- rearranged OH-bearing amorphous Ta₂O₅ surface at an adsorbed HCl coverage of 6.3 nm⁻², 1.27 nm² cell: HSE06//r2SCAN+rVV10 (remark: a rebuilt layer, which a real surface needn't reach; one patch of a glass that a learned potential made; the starting surface has a lower form) E_VBM − E_vac for the upper half of the slab -8.09 eV, conduction band edge of the slab's upper half on the absolute (vacuum) scale -4.23 eV
- Si0.5Ge0.5(100)-(2×1), with one Cl on each dimer atom, etch step (*Ge)(*Si)GeCl2 → the surface without it + GeCl2(g) (GeCl2 leaving; once the site has reacted with 1 HCl), at the Ge that starts bonded to Cl at 2.17, Cl at 2.18, Si at 2.41 and Ge at 2.45 Å, whose 2.41 Å bond breaks, whose 2.45 Å bond breaks, 1.22 nm² cell: rev-vdW-DF2//r2SCAN+rVV10 (remark: not checked against measurements; includes the strain of a crowded layer; one random arrangement of the alloy) energy change to the adsorbed products prior to desorption 0.74 eV
- gaseous P(CF3)2, name: bis(trifluoromethyl)phosphorus: binary-encounter-Bethe (BEB) theory on G0W0 levels//ωB97X-D3(BJ) (remark: not checked against measurements) total electron ionization cross section at 12 eV 0.0685 Å², total electron ionization cross section at 15 eV 0.524 Å², total electron ionization cross section at 20 eV 2.08 Å², total electron ionization cross section at 30 eV 5.92 Å², total electron ionization cross section at 50 eV 10.2 Å², total electron ionization cross section at 70 eV 12.0 Å²
- amorphous indium zinc oxide with an atomic In:Zn ratio of 2:1, O atom (bonded to 2 In and 2 Zn; 3.34 Å from the defect) at interstitial H (charge -1; as H on metal; nearest metals Zn at 1.7 Å, In at 1.9 Å, Zn at 2.8 Å, Zn at 3.0 Å and Zn at 3.4 Å): HSE06 on r2SCAN geometries (remark: such values missed their lab check; a learned potential made the glass; usually not the lowest form at this charge; includes a lasting rearrangement of the glass) NQCC C_Q for ¹⁷O 4.96 MHz
- O at an interstitial site in amorphous In-Ga-Zn oxide (In:Ga:Zn = 2:1:2 at. ratio), at a site where it rests at charge 0 as a peroxide ion, with O bonded to Ga at 1.97 Å, In at 2.24 Å, and O bonded to Zn at 1.98 Å, Zn at 2.00 Å, Zn at 2.43 Å, Fermi level at the conduction band minimum, against ½O2: r²SCAN (remark: a learned potential made the glass; not checked against measurements, and a related check on crystals missed; one site in one model; includes a lasting rearrangement of the glass) E_f (q = 0) 0.58 eV
- Sn-substituted ZrO₂ (monoclinic, P21/c) with a Sn cation fraction of 6.25%, clamped to the polar phase's (111) plane at 0% biaxial strain, in its own lowest orientation, one quasi-random Zr30Sn2O64 cell: r2SCAN+rVV10 (remark: the monoclinic phase is strongly distorted) cell volume per cation 35.57 Å³, average in-plane stress (positive = tensile, negative = compressive) 2.5 GPa
- 4H-carborundum, Rh-for-Si substitution, 4H polytype, charge -1, spin 1, on the hexagonal site of Si, about Cs symmetry, nucleus: C with 4 Si at 1.88 to 1.90 Å, 4.76 Å from the atom with the most spin: r2SCAN on HSE06 geometries (remark: the ground state is unsure; in a test radical the isotropic part was over 25% off the all-electron value) isotropic HFCC for ¹³C 9.99 MHz, axial component b of the carbon-13 hyperfine tensor (A∥ = a + 2b) 1.07 MHz
- GaN(101̄0) + 18.3 H/nm² (adsorbed on the bare surface), reaction 1/2 H2(g) → H(surface), 0.99 nm² cell: rev-vdW-DF2//r2SCAN+rVV10 (remark: not checked against measurements; a rebuilt layer, which a real surface needn't reach) cumulative average reaction energy up to this coverage, starting from zero -0.51 eV, average reaction energy from 12.2 per nm² to this coverage 0.19 eV
- initially clean Al(110) with 6.7 O atoms added per nm², recoil ejection of Al from the surface, kick along the outward normal to the Al atom, which has 7 Al-Al and 4 Al-O bonds to the surface and lies 1.75 Å below the highest atom, 0.90 nm² cell at 0 K: r²SCAN (remark: this method missed its lab check on differences between elements' cohesive energies) unrelaxed removal energy of neutral Al (all atoms fixed) 9.01 eV
- amorphous gallium zinc oxide with an atomic Ga:Zn ratio of 1:2, Ga atom (bonded to 5 O; 3.47 Å from the defect) at an O vacancy (charge 0; the missing O was bonded to 1 Ga and 2 Zn; nearest metals Ga at 1.5 Å, Zn at 1.5 Å, Zn at 2.1 Å, Ga at 3.2 Å and Zn at 3.4 Å): HSE06 on r2SCAN geometries (remark: such values missed their lab check; a learned potential made the glass) ⁷¹Ga QCC (C_Q) 27.0 MHz
- bare buckled-dimer Ge(100)-p(2×2) + O (1.6 nm⁻²), recoil ejection of GeO from the surface, kick along the outward normal to the group GeO as a whole with ligands that it shared with its neighbours, which has 3 Ge-Ge, 1 Ge-O and 1 O-Ge bonds to the surface and whose Ge lies 0.82 Å below the highest atom, 1.28 nm² cell at 0 K: r2SCAN molecular dynamics (remark: this method missed its lab check on differences between elements' cohesive energies; may be off, as the trajectory didn't conserve energy well; the threshold for a recoil of one of its atoms alone could be quite different) recoil ejection threshold 6.50 eV, threshold recoil energy / frozen-atom removal energy 1.21
- monoclinic hafnium(IV) oxide, W-Sc pair (W_Hf–Sc_Hf), charge -1, spin 1, about C1 symmetry, nucleus: W with 7 O at 1.99 to 2.21 Å, part of the defect and with the most spin: r2SCAN on HSE06 geometries integrated spin magnetization in the atom's Voronoi volume 1.466 electrons
- NH₂/NH-terminated β-Si₃N₄(101̄0) (4.5/4.5 per nm²) after swapping 0.8 NH₂ per nm² for Br, 1.32 nm² cell: r2SCAN+rVV10 vacuum level shift relative to the unmodified surface, referenced to the electrostatic potential deep in the slab 0.40 eV
- aqueous cleavage of the Si-O bond of Si(OH)2-O in the ring Si(OH)2O(SiH2O)4 (a cluster model of SiO2) by F⁻ with NH4⁺, 3 further explicit waters, etchant at 1 mol/L, its parts already together, associative path: LC-ωPBE-D3(BJ)/SMD//B3LYP-D4 (remark: this method missed its lab check) free energy of activation ΔG_act (25 °C, max. rise from reactants or any prior minimum) 62.5 kJ/mol, log10(k_Eyring/s⁻¹) per bond at 25 °C with 1 mol/L pre-associated etchant 1.8
- interstitial H near the interface of SiO2 on relaxed Si0.25Ge0.75(001), 1.5 Å into the amorphous SiO2 from interface 2, bonded to 1 O at charge +1, bonded to 1 Si at charge -1: TASK (remark: one site in one model; the H stays a proton, with its electrons on the stack's own atoms; its depth differs with its charge; the same calculation in HSE06 missed its lab check) defect effective U parameter centered on charge state 0 -0.26 eV
- α-quartz silicon(IV) oxide, Zr-C pair (Zr_Si–C_Si), charge +1, spin 1/2, about C1 symmetry, nucleus: Si with 4 O at 1.60 to 1.63 Å, 3.4 Å from the atom with the most spin: PBEsol on HSE06 geometries integrated spin magnetization in the atom's Voronoi volume 0.000 electrons
- polar orthorhombic (Pca21) HfO2 with La on 6.25% of the cation sites and compensating vacancies on 1.56% of the O sites, (001) film at -2% biaxial strain, one quasi-random Hf30La2O63 cell, uniform polarization reversal with oxygen crossing the cation planes, through Pbcm: LDA (remark: the same calculation in r2SCAN+rVV10 missed its lab check; real films switch at far lower fields) ideal coercive field from the steepest point of the switching energy profile, forward 20.4 MV/cm, Ec,int from the path's maximum slope, backward direction 19.4 MV/cm
- bare Si(001)-2×1, gain peak (mostly the antisymmetric stretch of H bonded to Ge and Si) in the infrared difference spectrum (after less before, reacting groups only, field normal to the surface, 20 cm-1 line width) of the step Ge2H6(g) → Ge2H5* + H* (at neighbouring atoms of two dimers in one row (bare Si and bare Ge)), 2.4 nm² cell: r2SCAN+rVV10 (remark: not checked against measurements; the product may have lower forms) IR intensity gain per cell, expressed as a single line of equal peak height 200 km/mol
- CaF2 in Fm-3m, Sn migration by the interstitial mechanism, path: the lowest for long-range travel, charge +2: r²SCAN (remark: depends on the cell's size; a rival form or path lies close; not checked against measurements) migration volume (positive if pressure raises the barrier) 5.4 Å³, biaxial strain sensitivity of the activation energy for migration, (001) plane, tension positive -44 meV/%, lower limit over orientations of the slope of hopping barrier versus tensile strain, uniaxial loading along [110] -61 meV/%, upper limit over orientations of the slope of hopping barrier versus tensile strain, uniaxial loading along [110] 38 meV/%
- Cu (copper) in Fm3̄m, in shear on (001) along [110], other stresses relaxed: PBEsol (remark: past the first instability in r2SCAN) true shear stress τ at γ = 14% 9.46 GPa
- amorphous indium gallium oxide with an atomic In:Ga ratio of 1:5, O atom (bonded to 1 In and 2 Ga; 2.87 Å from the defect) at interstitial H (charge +1; as a hydroxyl; nearest metals Ga at 2.5 Å, In at 2.6 Å, Ga at 2.6 Å, In at 2.6 Å and Ga at 2.7 Å): r²SCAN (remark: such values missed their lab check; a learned potential made the glass) NQCC C_Q for ¹⁷O 5.98 MHz, quadrupole asymmetry parameter η 0.57
- rocksalt lead monoselenide in Fm3̄m, Fe-for-Pb substitution: r2SCAN+rVV10 unpaired electron count at charge +1 5, unpaired electron count at charge 0 4, on-site magnetic moment of Fe in the +1 charge state, integrated over the PAW sphere 3.68 Bohr magnetons, on-site magnetic moment of Fe in the 0 charge state, integrated over the PAW sphere 3.45 Bohr magnetons
- hafnon (hafnium(IV) silicate), N-for-O substitution, net spin 1 μB at charge +2 and 0 μB at charge +1, in a metastable form at charge +2: HSE06 (remark: one charge is never the lowest (negative U); the same atoms are lower as another defect; the spin is unsure) mass-weighted lattice relaxation ΔQ between the +2 and +1 charge states 2.53 amu^½ Å, largest single-atom relaxation between charge states +2 and +1 0.20 Å
- p(2×1)-O/W(110) (0.5 ML, threefold hollow), surface W atom (bonded to 2 O and 10 W, and to N of the adsorbate; 1.1 Å below the adsorbate-free surface's top heavy atom) beside the adsorbed product of the step SiMe3(NMe2) → SiMe3* + NMe2*, coverage 0.88 per nm²: r2SCAN on r2SCAN+rVV10 geometries (remark: the product may have lower forms) Bader atomic charge q(W) in the electronic ground state 0.87 e, final-state partial charge on W from Bader analysis, including the charge of the core hole 0.31 e
- Pt₂Si (diplatinum silicide) in I4/mmm, N interstitial: PBEsol (remark: not checked against measurements) formation energy relative to the most stable N site in the extreme Pt-rich limit, where a native defect has zero formation energy 0.19 eV
- MoC (molybdenum monocarbide) in P6̄m2, Ga-for-Mo substitution: optB86b-vdW on r2SCAN geometries (remark: not checked against measurements) defect formation energy of dissolved Ga, chemical potentials fixed by bulk Ga and bulk Mo 4.22 eV
- a regular Si-Si bond with added H and OH near the interface of SiO2 on Si(001) (model 3), 1.6 Å into the Si from interface 1: r²SCAN (remark: one site in one model; a lower structure may be missing; its depth differs with its charge; not checked against measurements) binding energy (positive if bound) relative to a free H atom and a free OH radical (charge 0 before and after) 5.60 eV, binding energy (positive if bound) relative to a free H atom and a free OH radical (Fermi level at the VBM of Si) 5.60 eV, binding energy (positive if bound) relative to a free H atom and a free OH radical (Fermi level at mid-gap of Si) 5.60 eV, binding energy (positive if bound) relative to a free H atom and a free OH radical (Fermi level at the CBM of Si) 5.60 eV
- MoSi₂ (moly disilicide) in I4/mmm, interstitial Be diffusion: optB86b-vdW on r2SCAN geometries (remark: not checked against measurements) migration barrier within the (001) plane 2.84 eV, barrier to long-range 3D migration 2.88 eV
- (1̄11) surface of HfF₄, reaction Hf* + F* + H2(g) → HfH* + HF(g) at a top Hf atom (originally bonded to 6 F), 1.78 nm² cell: HSE06-D3(BJ)//r2SCAN+rVV10 (remark: not checked against measurements) ΔE_uptake of the ligand 1.84 eV
- gas-phase dissociative electron attachment e⁻ + TeCl(OSiMe3) → TeCl + OSiMe3⁻: r2SCAN-D4//ωB97X-D3(BJ) (remark: not checked against measurements) thermochemical threshold at 0 K -0.09 eV
- clean (010)-oriented NiSi surface (Pnma convention, b shorter than a and c), surface Ni atom (bonded to 4 Si, and to Cl of the adsorbate; 0.2 Å above the adsorbate-free surface's top heavy atom) beside intact adsorbed GaCl3, coverage 0.89 per nm²: r2SCAN ΔSCF on r2SCAN+rVV10 geometries (remark: its lab check passed, but had no case like this; the thin slab distorts; the surface is metastable, as it has a lower form; partly dissociated, with a bond stretched by over 18%; its calibration, in a metal, may not carry over; at best metastable, as a reacted form is lower) Ni 2p3/2 BE (vs. EF, one-point calibration to experiment) 852.92 eV
- AlN (aluminium nitride), Cr-for-Al substitution, neutral, 3 unpaired electrons: PBEsol (partly with r2SCAN force constants) + T-matrix (remark: not checked against measurements; leaves out scattering by the defect's spin or reorientation; from a small supercell, whose images affect the defect strongly; the force constants are rough; sensitive to a small gap between the defect's levels) lowest phonon scattering resonance frequency (sharp or broad) from phase-shift analysis 3.8 THz